{"compound": "InGaZnO4 with an amorphous structure", "system": "Ga atom (bonded to 4 O; 3.54 Å from the defect) at interstitial H (charge -1; as a hydroxyl; nearest metals Ga at 2.4 Å, Zn at 2.6 Å, In at 2.8 Å, Ga at 3.1 Å and Zn at 3.3 Å)", "method": "HSE06 on r2SCAN geometries", "remark": "such values missed their lab check; a learned potential made the glass; metals trap two of the electrons, and in HSE06 such forms are almost never as stable as charge +1; includes a lasting rearrangement of the glass", "nuclear quadrupole coupling constant C_Q of ⁷¹Ga [MHz]": 26.2}